{"compound": "substitutional Cl on the O site in amorphous Ga-Zn-O (Ga:Zn = 1:1)", "system": "avg. over sites", "method": "HSE06", "remark": "a learned potential made the glass; not checked against measurements", "Fermi level, counted upwards from the conduction band minimum, at which the ion takes two electrons and parts into a neutral O vacancy and a distant ion (charge +1) [eV]": 0.05}
{"compound": "Cl on O's site in amorphous InGaZnO4 of low density (4.75 g/cm³)", "system": "at an O site originally bonded to Ga at 1.88 Å, Zn at 2.01 Å, In at 2.26 Å, In at 2.45 Å", "method": "HISS", "remark": "a learned potential made the glass; not checked against measurements; one site in one model", "Fermi level, counted upwards from the conduction band minimum, at which the ion takes two electrons and parts into a neutral O vacancy and a distant ion (charge +1) [eV]": -0.30}
{"compound": "substitutional F on the O site in amorphous Ga-Zn-O (Ga:Zn = 5:1)", "system": "at an O site with original Ga–O bonds of 1.90 and 1.92 Å and Zn–O bonds of 2.01 and 2.12 Å", "method": "DD-PBE0", "remark": "a learned potential made the glass; not checked against measurements; one site in one model; includes a lasting rearrangement of the glass", "Fermi level, counted upwards from the conduction band minimum, at which the ion takes two electrons and parts into a neutral O vacancy and a distant ion (charge +1) [eV]": -0.15}
{"compound": "substitutional Cl on the O site in amorphous In-Zn-O (In:Zn = 1:5)", "system": "O site, d(O–Zn) = 1.94, 1.94, 2.03, 2.14 Å in the pristine structure", "method": "DD-PBE0", "remark": "a learned potential made the glass; not checked against measurements; one site in one model; includes a lasting rearrangement of the glass", "Fermi level, counted upwards from the conduction band minimum, at which the ion takes two electrons and parts into a neutral O vacancy and a distant ion (charge +1) [eV]": 0.91}
{"compound": "chlorine-on-oxygen substitutional defect in amorphous indium-gallium-zinc oxide (In:Ga:Zn molar ratio of 1:3:6)", "system": "O site, d(O–Zn) = 1.93, 1.98, 2.00, 2.11 Å in the pristine structure", "method": "r2SCAN", "remark": "a learned potential made the glass; not checked against measurements; one site in one model", "Fermi level, counted upwards from the conduction band minimum, at which the ion takes two electrons and parts into a neutral O vacancy and a distant ion (charge +1) [eV]": 0.73}
{"compound": "substitutional F on the O site in amorphous In-Ga-O (In:Ga = 2:1)", "system": "O site, d(O–In) = 2.12, 2.15, 2.24, 2.26 Å in the pristine structure", "method": "HISS", "remark": "a learned potential made the glass; not checked against measurements; one site in one model; it settled at another place or with other bonds; includes a lasting rearrangement of the glass", "Fermi level, counted upwards from the conduction band minimum, at which the ion takes two electrons and parts into a neutral O vacancy and a distant ion (charge +1) [eV]": 0.94}
{"compound": "chlorine-on-oxygen substitutional defect in amorphous indium-gallium-zinc oxide (In:Ga:Zn molar ratio of 1:2:1)", "system": "O site originally coordinated by Zn (1.99 Å), two In (2.16 and 2.23 Å) and Ga (2.18 Å)", "method": "HSE06", "remark": "a learned potential made the glass; not checked against measurements; one site in one model; may include the glass's own relaxation", "Fermi level, counted upwards from the conduction band minimum, at which the ion takes two electrons and parts into a neutral O vacancy and a distant ion (charge +1) [eV]": -0.11}
{"compound": "fluorine-on-oxygen substitutional defect in amorphous indium-gallium-zinc oxide (In:Ga:Zn molar ratio of 10:1:1)", "system": "original O-site coordination: 1 Ga + 2 In at 1.87, 2.19 and 2.31 Å, respectively", "method": "HISS", "remark": "a learned potential made the glass; not checked against measurements; one site in one model", "Fermi level, counted upwards from the conduction band minimum, at which the ion takes two electrons and parts into a neutral O vacancy and a distant ion (charge +1) [eV]": 0.98}
{"compound": "F on O's site in amorphous In-Ga-Zn oxide (In:Ga:Zn = 1:4:1)", "system": "at an O site originally bonded to Ga at 1.83 Å, Ga at 1.87 Å, Ga at 1.97 Å", "method": "HSE06", "remark": "a learned potential made the glass; not checked against measurements; one site in one model", "Fermi level, counted upwards from the conduction band minimum, at which the ion takes two electrons and parts into a neutral O vacancy and a distant ion (charge +1) [eV]": 0.41}
{"compound": "fluorine-on-oxygen substitutional defect in amorphous indium-gallium-zinc oxide (In:Ga:Zn molar ratio of 1:3:2)", "system": "3-fold O site, pre-defect bonds to Ga of 1.87/1.87/1.88 Å", "method": "HISS", "remark": "a learned potential made the glass; not checked against measurements; one site in one model", "Fermi level, counted upwards from the conduction band minimum, at which the ion takes two electrons and parts into a neutral O vacancy and a distant ion (charge +1) [eV]": 0.17}
{"compound": "chlorine substituting for oxygen in amorphous In2O3", "system": "O site, d(O–In) = 2.12, 2.15, 2.17, 2.47 Å in the pristine structure", "method": "DD-PBE0", "remark": "a learned potential made the glass; not checked against measurements; one site in one model", "Fermi level, counted upwards from the conduction band minimum, at which the ion takes two electrons and parts into a neutral O vacancy and a distant ion (charge +1) [eV]": 0.22}
{"compound": "Cl on O's site in amorphous Ga2O3", "system": "at an O site originally bonded to Ga at 1.79 Å, Ga at 1.86 Å, Ga at 1.98 Å", "method": "DD-PBE0", "remark": "a learned potential made the glass; not checked against measurements; one site in one model", "Fermi level, counted upwards from the conduction band minimum, at which the ion takes two electrons and parts into a neutral O vacancy and a distant ion (charge +1) [eV]": -0.88}
{"compound": "F on O's site in amorphous In-Ga-Zn oxide (In:Ga:Zn = 1:1:4)", "system": "at an O site originally bonded to Zn at 1.97 Å, Zn at 1.97 Å, In at 2.08 Å, In at 2.48 Å", "method": "DD-PBE0", "remark": "a learned potential made the glass; not checked against measurements; one site in one model", "Fermi level, counted upwards from the conduction band minimum, at which the ion takes two electrons and parts into a neutral O vacancy and a distant ion (charge +1) [eV]": 0.08}